DFT results

We ran r2SCAN on the neutral point defect Zn_Ga (site 1 of 5) in Ga7ZnCa2 (space group P-4m2) (30-atom cell) and found that its mean outward shift of the defect site's first shell of neighbours is -0.023 Å and its largest shift of a host atom is 0.040 Å.